DFT results

## hydroxylated wurtzite ZnO(0001), with 5.6 bridging OH per nm², reaction O-H* + Hf(NMe2)4 → O-Hf(NMe2)3* + HNMe2 (Hf(NMe2)4 = tetrakis(dimethylamido)hafnium) at a full inhibitor layer of aniline (bound by aniline + OH* → C6H6N* + H2O; 4.9 per nm²), 1.44 nm² cell, gas at 10 Pa
transition-state theory on rev-vdW-DF2//r2SCAN+rVV10 results
remark: not checked against measurements; from a constrained structure, not a true saddle; the final products' energy is unknown; the polar slab has an unscreened field; with estimated vibrations
log10 of the net turnover frequency in s⁻¹ at 150 °C, neglecting competing reactions: -82.9
log10 of the net turnover frequency in s⁻¹ at 250 °C, neglecting competing reactions: -68.5
log10 of the net turnover frequency in s⁻¹ at 350 °C, neglecting competing reactions: -58.7

## clean (100)-oriented TiN surface, reaction [C2H5S2]* + Ru(tmm)(CO)3 → [C2H5S2]Ru(tmm)(CO)2* + CO (Ru(tmm)(CO)3 = tricarbonyl(trimethylenemethane)ruthenium) at a full inhibitor layer of 1,2-ethanedithiol (bound by ethanedithiol → C2H5S2* + ½ H2; 3.4 per nm²), 1.78 nm² cell, gas at 10 Pa
transition-state theory on rev-vdW-DF2//r2SCAN+rVV10 results
remark: not checked against measurements; an unconfirmed saddle; its electronic state is in doubt; the reference layer relaxed to a lower form; with estimated vibrations
log10 of the net turnover frequency in s⁻¹ at 150 °C, neglecting competing reactions: -17.1
log10 of the net turnover frequency in s⁻¹ at 250 °C, neglecting competing reactions: -14.3
log10 of the net turnover frequency in s⁻¹ at 350 °C, neglecting competing reactions: -12.3

## amorphous HfO2 with 6.7 OH per 100 Å² of surface, reaction O-H* + HfCpCl3 → O-HfCl3* + CpH (HfCpCl3 = trichloro(cyclopentadienyl)hafnium) at a full inhibitor layer of butanethiol (bound by BuSH + OH* → C4H9S* + H2O; 3.3 per nm²), 1.19 nm² cell, gas at 10 Pa
transition-state theory on HSE06-D3(BJ)//r2SCAN+rVV10 results
remark: not checked against measurements; a surface atom is drawn up, over an unknown barrier; an unconfirmed saddle; one patch of a glass that a learned potential made; the separated products may be too high; with estimated vibrations
log10 of the net turnover frequency in s⁻¹ at 150 °C, neglecting competing reactions: -14.1
log10 of the net turnover frequency in s⁻¹ at 250 °C, neglecting competing reactions: -9.3
log10 of the net turnover frequency in s⁻¹ at 350 °C, neglecting competing reactions: -7.9

## clean (110) surface of tungsten, reaction Ru(tmm)(CO)3 → Ru(tmm)(CO)2* + CO* (Ru(tmm)(CO)3 = tricarbonyl(trimethylenemethane)ruthenium) at a full inhibitor layer of butanethiol (bound by BuSH → C4H9S* + ½ H2; 6.1 per nm²), 1.48 nm² cell, gas at 10 Pa
transition-state theory on r2SCAN+rVV10 results
remark: not checked against measurements; from a constrained structure, not a true saddle; the final products' energy is unknown; the inhibitors move aside, over an unknown barrier; the top may be a constrained point on the way into the layer; with estimated vibrations
log10 of the net turnover frequency in s⁻¹ at 150 °C, neglecting competing reactions: -68.4
log10 of the net turnover frequency in s⁻¹ at 250 °C, neglecting competing reactions: -56.0
log10 of the net turnover frequency in s⁻¹ at 350 °C, neglecting competing reactions: -47.5

## clean (111) surface of copper, reaction Hf(MeCp)2Me2 → C14H19Hf* + H* (by C-H scission; Hf(MeCp)2Me2 = dimethylbis(methylcyclopentadienyl)hafnium) at a full inhibitor layer of butanethiol (bound by BuSH → C4H9S* + ½ H2; 6.1 per nm²), 1.48 nm² cell, gas at 10 Pa
transition-state theory on rev-vdW-DF2//r2SCAN+rVV10 results
remark: not checked against measurements; a surface atom is drawn up, over an unknown barrier; from a constrained structure, not a true saddle; the final products' energy is unknown; with estimated vibrations
log10 of the net turnover frequency in s⁻¹ at 150 °C, neglecting competing reactions: -42.4
log10 of the net turnover frequency in s⁻¹ at 250 °C, neglecting competing reactions: -34.4
log10 of the net turnover frequency in s⁻¹ at 350 °C, neglecting competing reactions: -29.0

## native cobalt oxide, modelled as wurtzite CoO(0001) with 5.7 bridging OH/nm², reaction [C6H6N]* + Ru(tmm)(CO)3 → [C6H6N]Ru(tmm)(CO)2* + CO (Ru(tmm)(CO)3 = tricarbonyl(trimethylenemethane)ruthenium) at a full inhibitor layer of aniline (bound by aniline + OH* → C6H6N* + H2O; 3.6 per nm²), less one molecule per cell,, 1.40 nm² cell, gas at 10 Pa
transition-state theory on HSE06-D3(BJ)//r2SCAN+rVV10 results
remark: not checked against measurements; a higher saddle may lie on the way; from a constrained structure, not a true saddle; other bonds change too; the constraint may raise the top; with estimated vibrations
log10 of the net turnover frequency in s⁻¹ at 150 °C, neglecting competing reactions: -38.6
log10 of the net turnover frequency in s⁻¹ at 250 °C, neglecting competing reactions: -31.6
log10 of the net turnover frequency in s⁻¹ at 350 °C, neglecting competing reactions: -26.8

## Si(100)-(2×1), with one H on each dimer atom, carrying the product of Si-H* + Ru(C6H6)(chd) → Si-Ru(C6H6)(chd·H)*, reaction Ru(C6H6)(chd·H)* + H2 → RuH(C6H6)* + chd·H2, 1.18 nm² cell, gas at 10 Pa
transition-state theory on ωB97M-V//r2SCAN+rVV10 results
remark: not checked against measurements; a higher saddle may lie on the way; a lower path may exist; the saddle covers only part of the step
log10 of the net turnover frequency in s⁻¹ at 150 °C, neglecting competing reactions: -9.8
log10 of the net turnover frequency in s⁻¹ at 250 °C, neglecting competing reactions: -7.2
log10 of the net turnover frequency in s⁻¹ at 350 °C, neglecting competing reactions: -5.3
log10 of the net turnover frequency in s⁻¹ at 450 °C, neglecting competing reactions: -4.0

## bare Ru(0001), reaction [C6H5N]H* + NiCp2 → [C6H5N]Ni(C5H5)* + CpH (NiCp2 = bis(cyclopentadienyl)nickel) at a full inhibitor layer of aniline (bound by aniline → C6H6N* + ½ H2; 1.9 per nm²), less one molecule per cell,, 1.57 nm² cell, gas at 10 Pa
transition-state theory on r2SCAN+rVV10 results
remark: not checked against measurements; a higher saddle may lie on the way; a spectator ligand has slipped on or left its metal; with estimated vibrations
log10 of the net turnover frequency in s⁻¹ at 150 °C, neglecting competing reactions: -17.2
log10 of the net turnover frequency in s⁻¹ at 250 °C, neglecting competing reactions: -11.4
log10 of the net turnover frequency in s⁻¹ at 350 °C, neglecting competing reactions: -7.5

## hydroxylated α-cristobalite SiO2(101) (4.9 single silanols/nm²), reaction O-H* + Ru(PhEt)(Et-chd) → O-Ru(PhEt)(Et-chd·H)* (Ru(PhEt)(Et-chd) = (1-ethyl-1,4-cyclohexadiene)(ethylbenzene)ruthenium), 1.63 nm² cell, gas at 10 Pa
transition-state theory on HSE06-D3(BJ)//r2SCAN+rVV10 results
remark: r2SCAN+rVV10 missed its lab check on sticking probabilities; a lower path may exist; the product can fall back, so it assumes a further step that takes 1 s
log10 of the net turnover frequency in s⁻¹ at 150 °C, neglecting competing reactions: -11.8
log10 of the net turnover frequency in s⁻¹ at 250 °C, neglecting competing reactions: -12.6
log10 of the net turnover frequency in s⁻¹ at 350 °C, neglecting competing reactions: -13.1
log10 of the net turnover frequency in s⁻¹ at 450 °C, neglecting competing reactions: -13.4

## amorphous WO3 with an OH density of 4.1 nm⁻², as a model of native W oxide, reaction Mo(NMe2)4 → Mo(NMe2)3* + NMe2* (Mo(NMe2)4 = tetrakis(dimethylamido)molybdenum), 1.46 nm² cell, gas at 10 Pa
transition-state theory on optB88-vdW//r2SCAN+rVV10 results
remark: r2SCAN+rVV10 missed its lab check on sticking probabilities; from a constrained structure, not a true saddle; its electronic state is in doubt; one patch of a glass that a learned potential made; the product can fall back, so it assumes a further step that takes 1 s; with estimated vibrations
log10 of the net turnover frequency in s⁻¹ at 150 °C, neglecting competing reactions: 2.9
log10 of the net turnover frequency in s⁻¹ at 250 °C, neglecting competing reactions: 2.6
log10 of the net turnover frequency in s⁻¹ at 350 °C, neglecting competing reactions: 1.6
log10 of the net turnover frequency in s⁻¹ at 450 °C, neglecting competing reactions: -0.8

## H-capped germanium (100)-(2×1) surface, one H on each atom of the dimers, reaction PCl3 → PCl2* + Cl*, 1.28 nm² cell, gas at 10 Pa
transition-state theory on HSE06-D3(BJ)//r2SCAN+rVV10 results
remark: r2SCAN+rVV10 missed its lab check on sticking probabilities; a structure isn't fully relaxed; an approximate top, which may be no true saddle; other bonds change too; the product can fall back, so it assumes a further step that takes 1 s; the saddle may be that of another motion
log10 of the net turnover frequency in s⁻¹ at 150 °C, neglecting competing reactions: -11.9
log10 of the net turnover frequency in s⁻¹ at 250 °C, neglecting competing reactions: -9.6
log10 of the net turnover frequency in s⁻¹ at 350 °C, neglecting competing reactions: -8.2
log10 of the net turnover frequency in s⁻¹ at 450 °C, neglecting competing reactions: -8.2

## clean (110) surface of molybdenum, reaction HfCp2Me2 → HfC6H8* + C5H5* + CH3* (in which further bonds part too; HfCp2Me2 = bis(cyclopentadienyl)dimethylhafnium), 1.12 nm² cell, gas at 10 Pa
transition-state theory on r2SCAN+rVV10 results
remark: this method missed its lab check on sticking probabilities; a higher saddle may lie on the way; other bonds change too; the adsorbed molecule has a nearly broken bond; the saddle covers only part of the step; with estimated vibrations
log10 of the net turnover frequency in s⁻¹ at 150 °C, neglecting competing reactions: 4.1
log10 of the net turnover frequency in s⁻¹ at 250 °C, neglecting competing reactions: 4.1
log10 of the net turnover frequency in s⁻¹ at 350 °C, neglecting competing reactions: 4.1
log10 of the net turnover frequency in s⁻¹ at 450 °C, neglecting competing reactions: 4.0

## NiSi(010) without adsorbates, in the Pnma convention that takes b as the shortest axis, reaction Ru(EtCp)2 → Ru(EtCp)* + EtCp* (Ru(EtCp)2 = bis(ethylcyclopentadienyl)ruthenium), 1.13 nm² cell, gas at 10 Pa
transition-state theory on r2SCAN+rVV10 results
remark: this method missed its lab check on sticking probabilities; a higher saddle may lie on the way; crowded by its periodic images; the adsorbed molecule has a nearly broken bond; the slab has a lower form
log10 of the net turnover frequency in s⁻¹ at 150 °C, neglecting competing reactions: 4.2
log10 of the net turnover frequency in s⁻¹ at 250 °C, neglecting competing reactions: 4.1
log10 of the net turnover frequency in s⁻¹ at 350 °C, neglecting competing reactions: 4.1
log10 of the net turnover frequency in s⁻¹ at 450 °C, neglecting competing reactions: 4.1

## amorphous Al2O3 with 7.2 OH per 100 Å² of surface, reaction O-H* + WCl5 → O-WCl4* + HCl at a full inhibitor layer of bis(dimethylamino)dimethylsilane (bound by SiMe2(NMe2)2 + H* → SiC4H12N* + C2H7N; 1.8 per nm²), 1.11 nm² cell, gas at 10 Pa
transition-state theory on r2SCAN+rVV10 results
remark: not checked against measurements; from a constrained structure, not a true saddle; one patch of a glass that a learned potential made; the slab has a lower form; the top may be a constrained point on the way into the layer; with estimated vibrations
log10 of the net turnover frequency in s⁻¹ at 250 °C, neglecting competing reactions: 1.2
log10 of the net turnover frequency in s⁻¹ at 400 °C, neglecting competing reactions: 0.7
log10 of the net turnover frequency in s⁻¹ at 550 °C, neglecting competing reactions: 0.5

## amorphous MoO3 slab with a surface OH density of 4.1 per nm², modeling the native oxide on molybdenum, reaction C2H3O2* + H2O → AcOH + OH* at a full inhibitor layer of acetic acid (bound by AcOH + OH* → C2H3O2* + H2O; 4.1 per nm²), 1.46 nm² cell, gas at 10 Pa
transition-state theory on ωB97M-V//r2SCAN+rVV10 results
remark: r2SCAN+rVV10 missed its lab check on layers' densities and losses; an upper limit; from a constrained structure, not a true saddle; one patch of a glass that a learned potential made; the loss may only thin the layer; with estimated vibrations
log10 of the net turnover frequency in s⁻¹ at 150 °C, neglecting competing reactions: -0.5
log10 of the net turnover frequency in s⁻¹ at 250 °C, neglecting competing reactions: 0.2
log10 of the net turnover frequency in s⁻¹ at 350 °C, neglecting competing reactions: 0.7
log10 of the net turnover frequency in s⁻¹ at 450 °C, neglecting competing reactions: 1.1

## amorphous Si2N2O surface model with NH2, OH and NH groups at respective areal densities of 1.7, 3.4 and 3.4 nm⁻², reaction N-H* + Hf(OtBu)4 → N-Hf(OtBu)3* + tBuOH (Hf(OtBu)4 = tetrakis(tert-butoxo)hafnium), 1.18 nm² cell, gas at 10 Pa
transition-state theory on ωB97M-V//r2SCAN+rVV10 results
remark: r2SCAN+rVV10 missed its lab check on sticking probabilities; a lower, reacted state exists; crowded by its periodic images; its edge-sharing tetrahedra may be unusually reactive; one patch of a glass that a learned potential made; the slab has a lower form; with estimated vibrations
log10 of the net turnover frequency in s⁻¹ at 150 °C, neglecting competing reactions: 2.3
log10 of the net turnover frequency in s⁻¹ at 250 °C, neglecting competing reactions: 0.7
log10 of the net turnover frequency in s⁻¹ at 350 °C, neglecting competing reactions: -0.4
log10 of the net turnover frequency in s⁻¹ at 450 °C, neglecting competing reactions: -1.1

## amorphous RuO2 film on Ru(0001) bearing 3.8 OH/nm² (model of the native oxide on Ru), reaction C5H7O2* + H* → Hacac at a full inhibitor layer of acetylacetone (enol) (bound by Hacac + OH* → C5H7O2* + H2O; 2.5 per nm²), 1.57 nm² cell
transition-state theory on r2SCAN+rVV10 results
remark: this method missed its lab check on layers' densities and losses; a higher saddle may lie on the way; a structure isn't fully relaxed; its electronic state is in doubt; one patch of a glass that a learned potential made; other bonds change too; the loss may only thin the layer
log10 of the net turnover frequency in s⁻¹ at 150 °C, neglecting competing reactions: -13.2
log10 of the net turnover frequency in s⁻¹ at 250 °C, neglecting competing reactions: -7.1
log10 of the net turnover frequency in s⁻¹ at 350 °C, neglecting competing reactions: -3.4
log10 of the net turnover frequency in s⁻¹ at 450 °C, neglecting competing reactions: -0.9

## amorphous Ta2O5 with 4.7 OH per 100 Å² of surface, reaction MoCp2H2 → MoH(C5H5)2* + H* (MoCp2H2 = bis(cyclopentadienyl)dihydridomolybdenum), 1.27 nm² cell, gas at 10 Pa
transition-state theory on ωB97M-V//r2SCAN+rVV10 results
remark: r2SCAN+rVV10 missed its lab check on sticking probabilities; one patch of a glass that a learned potential made; the product can fall back, so it assumes a further step that takes 1 s; the slab has a lower form; with estimated vibrations
log10 of the net turnover frequency in s⁻¹ at 150 °C, neglecting competing reactions: -11.3
log10 of the net turnover frequency in s⁻¹ at 250 °C, neglecting competing reactions: -9.6
log10 of the net turnover frequency in s⁻¹ at 350 °C, neglecting competing reactions: -10.2
log10 of the net turnover frequency in s⁻¹ at 450 °C, neglecting competing reactions: -10.7

## clean (110) surface of tantalum, reaction MoF6 → MoF4* + F* + F* (in which further bonds part too), 1.23 nm² cell, gas at 10 Pa
transition-state theory on optB88-vdW//r2SCAN+rVV10 results
remark: r2SCAN+rVV10 missed its lab check on sticking probabilities; a higher saddle may lie on the way; a lower path may exist; from a constrained structure, not a true saddle; its electronic state is in doubt; other bonds change too; the adsorbed molecule has a nearly broken bond; the path was followed in a higher electronic state; with estimated vibrations
log10 of the net turnover frequency in s⁻¹ at 150 °C, neglecting competing reactions: 4.2
log10 of the net turnover frequency in s⁻¹ at 250 °C, neglecting competing reactions: 4.2
log10 of the net turnover frequency in s⁻¹ at 350 °C, neglecting competing reactions: 4.2
log10 of the net turnover frequency in s⁻¹ at 450 °C, neglecting competing reactions: 4.1

## hydroxylated monoclinic ZrO2(-111), with 4.5 bridging OH per nm², carrying the product of O-H* + Ru(dmpd)2 → O-Ru(dmpd)* + Hdmpd, reaction Ru(dmpd)* + H2 → RuH* + Hdmpd, 1.33 nm² cell, gas at 10 Pa
transition-state theory on HSE06-D3(BJ)//r2SCAN+rVV10 results
remark: not checked against measurements; a structure isn't fully relaxed; includes a rearrangement of the surface; the precursor's own reaction is doubtful; the product can fall back, so it assumes a further step that takes 1 s; with estimated vibrations
log10 of the net turnover frequency in s⁻¹ at 150 °C, neglecting competing reactions: -11.7
log10 of the net turnover frequency in s⁻¹ at 250 °C, neglecting competing reactions: -11.6
log10 of the net turnover frequency in s⁻¹ at 350 °C, neglecting competing reactions: -11.5
log10 of the net turnover frequency in s⁻¹ at 450 °C, neglecting competing reactions: -11.4

## (0001) surface of β-Si3N4 with 6.0 OH and 6.0 NH groups per square nanometre, reaction N-H* + Ru(C6H6)(chd) → N-Ru(C6H6)(chd·H)* (Ru(C6H6)(chd) = (benzene)(1,3-cyclohexadiene)ruthenium), 1.50 nm² cell, gas at 10 Pa
transition-state theory on rev-vdW-DF2//r2SCAN+rVV10 results
remark: this method missed its lab check on sticking probabilities; a higher saddle may lie on the way; a lower path may exist; a spin crossing wasn't calculated; other bonds change too; the path runs on past a lower product; the product can fall back, so it assumes a further step that takes 1 s; the saddle may be that of another motion; the slab has a lower form; with estimated vibrations
log10 of the net turnover frequency in s⁻¹ at 150 °C, neglecting competing reactions: -48.3
log10 of the net turnover frequency in s⁻¹ at 250 °C, neglecting competing reactions: -41.9
log10 of the net turnover frequency in s⁻¹ at 350 °C, neglecting competing reactions: -37.5
log10 of the net turnover frequency in s⁻¹ at 450 °C, neglecting competing reactions: -34.3